compound; case; functional; remark; result
the aqueous cleavage of the Y-O bond of Y(OH)2(H2O)-OY(OH)2(H2O) (a cluster model of Y2O3) by HF; 3 further explicit waters, etchant at 1 mol/L, a path on which the metal first binds the new group; LC-ωPBE-D3(BJ)/SMD//B3LYP-D4; "this method missed its lab check; the metal has fewer neighbors than in many solids, so may react far more easily than its film; the metal may hold too few waters; ωB97M-V's barriers on metals are below measured ones; forms with a further bridge, which can be much lower, were left out"; "Gibbs energy barrier at 25 °C (largest rise from the reactants or any minimum reached first) 39.2 kJ/mol; log10 of the Eyring rate per bond in s⁻¹ (25 °C, 1 mol/L of etchant) 5.9"
Si–C bond cleavage by HF in the low-k organosilicate cluster model Si(OH)₃-CH₃ in aqueous solution; 2 further explicit waters, etchant at 1 mol/L, associative path; ωB97M-V/SMD//B3LYP-D4; this method missed its lab check; "Gibbs energy barrier at 25 °C (largest rise from the reactants or any minimum reached first) 167.6 kJ/mol; log10 of the Eyring rate per bond in s⁻¹ (25 °C, 1 mol/L of etchant) -16.6; log10 of the second-order Eyring rate constant per bond in L mol⁻¹ s⁻¹ (25 °C, dilute limit) -16.6"
the aqueous cleavage of the Si-C bond of SiF3-CH2Si(OH)3 (a cluster model of SiC or SiCO) by OH⁻; 3 further explicit waters, etchant at 1 mol/L, associative path; ωB97M-V/C-PCM//B3LYP-D4; this method missed its lab check; "Gibbs energy barrier at 25 °C (largest rise from the reactants or any minimum reached first, even off the path) 145.1 kJ/mol; log10 of the Eyring rate per bond in s⁻¹ (25 °C, 1 mol/L of etchant) -12.6"
GeF₃-SnH₃ + HO₂⁻ reaction in aqueous solution (Ge–Sn bond oxidation, GeSn cluster model); 3 further explicit waters, etchant at 1 mol/L, a second alternative to the lowest path found, multistep oxidation; ωB97M-V/SMD//B3LYP-D4; "this method missed its lab check; rough, as a constrained structure stands in for a saddle; probably too high, as this functional overestimates saddles with a long O-O bond"; Gibbs energy barrier at 25 °C (largest rise from the reactants or any minimum reached first) 107.5 kJ/mol
wet-etch scission of the Si-Si bond of the boron-doped silicon model cluster Si(OH)₃-SiH₂BH₃⁻ by OH⁻; 3 further explicit waters, etchant at 1 mol/L, an alternative to the lowest path found, associative path; PBE0-D3(BJ)/SMD//B3LYP-D4; "this method missed its lab check; continuum solvation is poor at so high a charge"; Gibbs energy barrier at 25 °C (largest rise from the reactants or any minimum reached first) 89.3 kJ/mol
aqueous cleavage of the In-O bond of In(OH)2(H2O)-OSn(OH)3 (a cluster model of an oxide of In, Ga, Zn or Sn, such as IGZO or ITO) by F⁻; 3 further explicit waters, etchant at 1 mol/L, a path on which the metal first binds the new group; ωB97M-V/SMD//B3LYP-D4; "this method missed its lab check; the metal has fewer neighbors than in many solids, so may react far more easily than its film; the metal may hold too few waters; ωB97M-V's barriers on metals are below measured ones; forms with a further bridge, which can be much lower, were left out"; "Gibbs energy barrier at 25 °C (largest rise from the reactants or any minimum reached first) 41.8 kJ/mol; log10 of the Eyring rate per bond in s⁻¹ (25 °C, 1 mol/L of etchant) 5.5"
Cd–Se bond cleavage in Cd(OH)(H₂O)₂-SeH (a cluster model of CdSe) by HCl in aqueous solution; 3 further explicit waters, etchant at 1 mol/L, its parts already together, a path on which the metal first binds the new group; r²SCAN-D4/SMD//B3LYP-D4; "this method missed its lab check; the metal has fewer neighbors than in many solids, so may react far more easily than its film; the metal may hold too few waters; ωB97M-V's barriers on metals are below measured ones"; "Gibbs energy barrier at 25 °C (largest rise from the reactants or any minimum reached first) 50.3 kJ/mol; log10 of the Eyring rate per bond in s⁻¹ (25 °C, 1 mol/L of preassociated etchant) 4.0"
aqueous oxidation of the Si-Si bond of SiH(NH2)2-SiH3 (a cluster model of silicon-rich nitride) by HO2⁻; 3 further explicit waters, etchant at 1 mol/L, multistep oxidation; LC-ωPBE-D3(BJ)/SMD//B3LYP-D4; "this method missed its lab check; probably overstates the barrier, as another protonated group would leave first"; "Gibbs energy barrier at 25 °C (largest rise from the reactants or any minimum reached first, even off the path) 62.6 kJ/mol; log10 of the Eyring rate per bond in s⁻¹ (25 °C, 1 mol/L of etchant) 1.8"
OH⁻-induced Si–Si cleavage of Si(SiH₃)F₂-SiH₃ in water (cluster model for Si); 1 further explicit water, etchant at 1 mol/L, associative path; DLPNO-CCSD(T)/CBS//B3LYP-D4 plus ωB97M-V/SMD solvation; "this method missed its lab check; with so few waters the barrier may be far off"; "Gibbs energy barrier at 25 °C (largest rise from the reactants or any minimum reached first) 36.6 kJ/mol; log10 of the Eyring rate per bond in s⁻¹ (25 °C, 1 mol/L of etchant) 6.4"
Si–Si bond rupture by HF in an aqueous medium for silicon modeled as SiH₃-SiH₃; 6 further explicit waters, etchant at 1 mol/L, associative path; ωB97M-V/C-PCM//B3LYP-D4; this method missed its lab check; "Gibbs energy barrier at 25 °C (largest rise from the reactants or any minimum reached first) 103.7 kJ/mol; log10 of the Eyring rate per bond in s⁻¹ (25 °C, 1 mol/L of etchant) -5.4"
the aqueous oxidation of the Ge-Si bond of Ge(SiH3)(OH)F-SiH3 (a cluster model of SiGe) by peracetic acid; 3 further explicit waters, etchant at 1 mol/L, multistep oxidation; r²SCAN-D4/SMD//B3LYP-D4; "this method missed its lab check; ωB97M-V's barriers for Ge and SiGe are far above those from measured etch rates"; "Gibbs energy barrier at 25 °C (largest rise from the reactants or any minimum reached first) 51.8 kJ/mol; log10 of the Eyring rate per bond in s⁻¹ (25 °C, 1 mol/L of etchant) 3.7"
aqueous oxidation of the Si-P bond of SiH2(OH)-PH2 (a cluster model of phosphorus-doped silicon) by H2O2 with F⁻; 3 further explicit waters, etchant at 1 mol/L, its parts already together, an alternative to the lowest path found, multistep oxidation; PBE0-D3(BJ)/SMD//B3LYP-D4; this method missed its lab check; Gibbs energy barrier at 25 °C (largest rise from the reactants or any minimum reached first) 75.5 kJ/mol